Computed values

formula, system, method, remark, result
"(100) face of Si₀.₅Ge₀.₅, 2×1 reconstructed and covered with one hydrogen per dimer atom, after gaining 2.4 HF units per square nanometer", "recoil ejection of F from the surface, 1.22 nm² slab at 0 K, outermost F with 1 bond to substrate Si, launched at 5.374 eV along the outward normal, single run", r2SCAN molecular dynamics, "may be off, as the trajectory didn't conserve energy well", off-normal angle of the F₃Si trajectory as it gets clear of the surface 39 deg; in-plane centre-of-mass kinetic energy of the F₃Si group as it comes free 0.07 eV; rovibrational kinetic energy of F₃Si as it clears the surface 1.24 eV; kinetic energy in the slab upon escape of the F₃Si species 0.14 eV; maximum slab-atom displacement d_max as the F₃Si clears the surface 0.16 Å
Si(100)-(2×1):H surface (one H per dimer atom) after substitution of Br for H at 1.7 sites/nm², "recoil ejection of SiBr from the surface, SiBr group with 3 Si–Si bonds to the solid and its Si at 2.08 Å below the outermost atom, launched as a whole with 19.06 eV along the outward normal, 1.18 nm² surface cell, T = 0 K, single trajectory", r2SCAN molecular dynamics, -, "trajectory angle to the surface normal upon detachment of the silicon 46 deg; E_kin,∥(Si) on clearing the surface 0.27 eV; kinetic energy Ek of the slab as the silicon atom comes free of the surface 0.82 eV; max atomic displacement (slab atoms, at the time of Si escape) 0.79 Å"